## SiC (silicon carbide) [F-43m], B substituting for C at the Si core of a 90° Shockley partial, Burgers vector 1/6⟨112⟩, line along ⟨110⟩, glide plane (111), core structure: glide set, with the double-period reconstruction, one defect per 12.3 Å of line
r2SCAN meta-GGA results
distance from B to its nearest atom (at the core, charge +1): 1.88 Å
Löwdin charge of B (at the core, charge +1): -0.93 e
distance of its best site from the core's centre (charge +1): 0.4 Å
excess Voronoi volume of its best site in the clean core (charge +1): 2.5 %